r2SCAN predicts that Pd₆GeBi in P4/mmm has a mean Bader basin volume V_Bader of Pd of 16.0 Å³, a mean Bader basin volume V_Bader of Ge of 13.7 Å³ and a mean Bader basin volume V_Bader of Bi of 18.8 Å³.
r2SCAN predicts that RbSr2NbO5 in Immm has a mean Bader basin volume V_Bader of Rb of 24.5 Å³, a mean Bader basin volume V_Bader of Sr of 17.2 Å³, a mean Bader basin volume V_Bader of Nb of 8.9 Å³ and a mean Bader basin volume V_Bader of O of 15.4 Å³.
r2SCAN+rVV10 predicts that UB₄H₁₆ in Cmcm has a mean Bader basin volume V_Bader of U of 17.2 Å³, a mean Bader basin volume V_Bader of B of 3.7 Å³ and a mean Bader basin volume V_Bader of H of 9.0 Å³.
r2SCAN gives ErPtGa in Pnma a mean Bader basin volume V_Bader of Er of 15.2 Å³, a mean Bader basin volume V_Bader of Pt of 26.1 Å³ and a mean Bader basin volume V_Bader of Ga of 15.5 Å³.
r2SCAN+rVV10 predicts that SnSe in R3m has a mean Bader basin volume V_Bader of Sn of 23.8 Å³ and a mean Bader basin volume V_Bader of Se of 30.2 Å³.
r2SCAN predicts that CaCu2In2 in C2/m has a mean Bader basin volume V_Bader of Ca of 15.2 Å³, a mean Bader basin volume V_Bader of Cu of 18.4 Å³ and a mean Bader basin volume V_Bader of In of 26.8 Å³.
r2SCAN predicts that TaLaN₃ in C2/m has a mean Bader basin volume V_Bader of La of 20.1 Å³, a mean Bader basin volume V_Bader of Ta of 10.7 Å³ and a mean Bader basin volume V_Bader of N of 14.4 Å³.
r2SCAN gives LaPdPt2Ga2 in Cmmm a mean Bader basin volume V_Bader of La of 21.4 Å³, a mean Bader basin volume V_Bader of Pd of 18.8 Å³, a mean Bader basin volume V_Bader of Pt of 21.9 Å³ and a mean Bader basin volume V_Bader of Ga of 12.9 Å³.
r2SCAN+U predicts that Rb2ScPu3O12 in C2/m has a mean Bader basin volume V_Bader of Rb of 31.6 Å³, a mean Bader basin volume V_Bader of Sc of 8.4 Å³, a mean Bader basin volume V_Bader of Pu of 13.8 Å³ and a mean Bader basin volume V_Bader of O of 16.8 Å³.
r2SCAN predicts that LiSbF₆ in R3̄ has a mean Bader basin volume V_Bader of Li of 3.0 Å³, a mean Bader basin volume V_Bader of Sb of 8.1 Å³ and a mean Bader basin volume V_Bader of F of 15.1 Å³.
r2SCAN predicts that Fe₂U₃C₅ in I4/mmm has a mean Bader basin volume V_Bader of U of 17.1 Å³, a mean Bader basin volume V_Bader of Fe of 10.1 Å³ and a mean Bader basin volume V_Bader of C of 10.6 Å³.
r2SCAN gives Cr₂CoSe₃S in Cm a mean Bader basin volume V_Bader of Co of 11.2 Å³, a mean Bader basin volume V_Bader of Cr of 10.2 Å³, a mean Bader basin volume V_Bader of Se of 24.6 Å³ and a mean Bader basin volume V_Bader of S of 23.0 Å³.
r2SCAN gives Y2IrPd in Fm-3m a mean Bader basin volume V_Bader of Y of 14.5 Å³, a mean Bader basin volume V_Bader of Ir of 29.3 Å³ and a mean Bader basin volume V_Bader of Pd of 23.8 Å³.
r2SCAN+U predicts that Sr₂FeCO₃F₅ in P2₁/c has a mean Bader basin volume V_Bader of Sr of 16.7 Å³, a mean Bader basin volume V_Bader of Fe of 7.2 Å³, a mean Bader basin volume V_Bader of C of 3.2 Å³, a mean Bader basin volume V_Bader of O of 15.2 Å³ and a mean Bader basin volume V_Bader of F of 14.3 Å³.
r2SCAN+rVV10 predicts that C₁₈H₂₄Au₂Cl₂N₈P₂ in P1̄ has a mean Bader basin volume V_Bader of Au of 30.2 Å³, a mean Bader basin volume V_Bader of C of 10.3 Å³, a mean Bader basin volume V_Bader of P of 8.9 Å³, a mean Bader basin volume V_Bader of N of 14.3 Å³, a mean Bader basin volume V_Bader of H of 6.1 Å³ and a mean Bader basin volume V_Bader of Cl of 31.9 Å³.
r2SCAN gives Pt₃Zr₂Mg₂ in R3m a mean Bader basin volume V_Bader of Mg of 5.9 Å³, a mean Bader basin volume V_Bader of Zr of 14.4 Å³ and a mean Bader basin volume V_Bader of Pt of 30.4 Å³.